First-principles data

Calculations on HfPd12In3 [P4/mmm] with r2SCAN yield a C_abs/V of a small sphere in water (400–700 nm) of 14 μm²/μm³ and a C_abs/V of a small sphere in water (700–1350 nm) of 4.5 μm²/μm³.

Calculations on PdAmH₃ [No. 221] with r2SCAN yield an unsigned on-site spin magnetic moment (Am, w/ SOC) of 6.08 Bohr magnetons and a total spin moment M_spin with spin–orbit coupling (SOC) of 6.93 μB per formula unit.

With r2SCAN, we obtain for TaYO₄ [No. 36] an E_coh with spin-orbit coupling of 7.30 eV atom⁻¹.

With r2SCAN, we obtain for Ba3MgAg2 [P4/mmm] a B0 of 22 GPa.

With r2SCAN, we obtain for ZnAgPdSc [No. 216] a heat of formation of -0.49 eV atom⁻¹.

With r2SCAN, we obtain for Ga₈Cu₃W₂ [No. 220] a B0 of 124 GPa.

Calculations on ZrSrTeO₆ [No. 149] with r2SCAN yield an energy separation ΔE to the next valence band of 0.10 eV.

Calculations on SnNb₆Ti₂ [No. 12] with r2SCAN yield a calculated bandgap energy of 0.00 eV.

Calculations on Zr₂ScB₆ [No. 191] with r2SCAN yield a ħω_p of 5.19 eV, a root-mean-square Fermi velocity of 8.01 ×10⁵ m/s, a resistivity–mean free path product (ρλ) of 14.8 ×10⁻¹⁶ Ω m², a plasma frequency along the direction where it is lowest of 4.85 eV, a maximum Drude plasma frequency of 5.35 eV and a ρ × λ (best axis) of 13.9 ×10⁻¹⁶ Ω m².

Calculations on Nb₇LiO₁₂ [No. 14] with r2SCAN yield a density-of-states mass of conduction electrons of 10 m₀, an effective density of states in the conduction band at room temperature of 7.9e+20 cm^-3, a CB1–CB2 separation within the CBM spin channel of 0.00 eV, a hole effective mass mp* of 3.4 m₀, a mh* (DOS) of 4.5 m₀ and a Nv at room temperature of 2.4e+20 cm^-3.

Calculations on CaZn₂B₂O₆ [No. 147] with r2SCAN+rVV10 shifted to the HSE06 gap yield a direct optical absorption onset E_onset at 1 μm⁻¹ of 5.60 eV, a calculated onset–gap separation (E_onset − E_gap) of 0.42 eV, a direct optical absorption onset E_onset at 10 μm⁻¹ of 6.58 eV, a direct contribution to the absorption coefficient at 589 nm of 0.00 per μm and an ideal PCE at 0.5 μm absorber thickness (direct transitions only) of 0.0 %.

Calculations on SnLa₄SbSe₂ [No. 10] with r2SCAN+rVV10 yield a minimum La–Se interatomic distance of 3.13 Å, a minimum La–Sn interatomic distance of 3.18 Å and a minimum La–Sb interatomic distance of 3.20 Å.

Calculations on C₁₃H₉Cu₂N₃O₄ [No. 7] with r2SCAN+rVV10 shifted to the HSE06 gap yield a RI at 589 nm (vibration direction 36° from a) of 1.84, a b-axis refractive index at 589 nm of 1.97 and a n (λ = 589 nm, E at 20° to c) of 2.03.

With r2SCAN, we obtain for Al₄CuPtBa₂ [No. 38] an ε′(633 nm) of -2.3 and an imaginary permittivity ε″ at 633 nm of 11.

Calculations on BiZn₃Au₄Ba₂ [No. 115] with r2SCAN yield a number of electrons in occupied 5p states per Ba atom of 6.0, a normalized first moment of the occupied Ba 5p projected density of states about EF of -13.81 eV, a number of electrons in occupied 5d states per Au atom of 9.8, a normalized first moment of the occupied Au 5d projected density of states about EF of -4.63 eV, a number of electrons in occupied 3d states per Zn atom of 10 and a normalized first moment of the occupied Zn 3d projected density of states about EF of -7.43 eV.

Calculations on In₂Cs₃Cl₇ [No. 139] with r2SCAN+rVV10 yield a heat of formation of -1.84 eV atom⁻¹.

With r2SCAN+U shifted to the HSE06 gap, we obtain for RaNiCm₂O₅ [No. 71] a refractive index extrapolated to infinite wavelength of 2.14, an ion-clamped dielectric constant of 4.56, a refractive index n (λ = 589 nm) of 2.19, a long-wavelength birefringence of 0.038, an optical birefringence at 589 nm of 0.041 and a Vd of 30.

Calculations on Cs₈At₃Cl₄ [No. 12] with r2SCAN+rVV10 yield an electronic density of states N(EF) with SO coupling of 0.05 per eV per atom.

With r2SCAN, we obtain for the 119Sn Mössbauer spectrum of SnFe₃Ge₂ [No. 191] a tin isomer shift referenced to SnO₂ or CaSnO₃ of 1.96 mm/s, a ΔEQ(Sn) of -3.94 mm/s, a principal component of the electric field gradient at the tin site of 47.6 ×10²¹ V/m² and an EFG asymmetry (Sn) of 0.00.

Calculations on Ni₃Mg₂Ge [No. 166] with r2SCAN yield a mean net atomic charge of Mg from Bader analysis of 1.59 e, a mean net atomic charge of Ni from Bader analysis of -0.85 e and a mean net atomic charge of Ge from Bader analysis of -0.61 e.

Calculations on RhFe₃ [No. 71] with r2SCAN yield a calculated bandgap energy of 0.00 eV.

Calculations on Sc₅SiSe₅ [No. 12] with r2SCAN (remark: metallic, and in good metals electrons carry most of the heat) yield a K/μ of 1.46, a P-wave velocity VP of 5.61 km s⁻¹, a vt of 3.36 km s⁻¹, a Debye sound velocity vD of 3.72 km s⁻¹, a Debye temperature θD of 395 K and a minimal lattice thermal conductivity (k_min) of 0.87 W/(m K).

With r2SCAN, we obtain for Ga₆Mg₂Ge [No. 71] an intensity reflection coefficient at 450 nm of 85 %, an intensity reflection coefficient at 550 nm of 84 %, an intensity reflection coefficient at 633 nm of 85 % and an intensity reflection coefficient at 650 nm of 85 %.

With r2SCAN+rVV10, we obtain for Nb₃In₂S₆ [No. 155] a heat of formation of -1.11 eV atom⁻¹.